La3Li3Bi2Sb2 [No. 82] by MACE-MPA-0 (machine-learned potential) => E_f -0.80 eV per atom
Sb3SeS2 [P1] by r2SCAN+D3(BJ) (remark: doubtful: it includes the strain energy of another functional's geometry) => E_f -0.16 eV per atom
ordered BeZn0.25Cd0.75S0.5Te1.5 [No. 42] by DFT (PBEsol) => E_f -0.40 eV per atom
Mg2AgPd3Zn2 [No. 69] by hybrid DFT (HSE06) (remark: doubtful: it relaxed to a cell whose proportions differ from the given one's by over 8%) => E_f -0.63 eV per atom
ordered Sr0.5Ca0.5Y2O4 [No. 216] by DFT (PBEsol) => E_f -3.43 eV per atom
Zr3Ti3CoS2 [No. 189] by DFT (r2SCAN) => E_f -0.93 eV per atom
Pd5Sn [No. 12] by r2SCAN+SOC (remark: doubtful: it includes the strain energy of another functional's geometry) => E_f -0.35 eV per atom
Mg2Y3In [No. 164] by SOGGA => E_f -0.29 eV per atom
Ni4CuAl5 [No. 123] by DFT (r2SCAN) => E_f -0.60 eV per atom
ordered In0.8Al0.2P0.8Sb0.2 [No. 8] by vdW-DF-cx (remark: doubtful: it includes the strain energy of another functional's geometry) => E_f -0.17 eV per atom
BaSr2Ca3 [No. 123] by DFT (PBEsol) => E_f 0.03 eV per atom
Ni8In [I4/mmm] by DFT (PBEsol) => E_f 0.00 eV per atom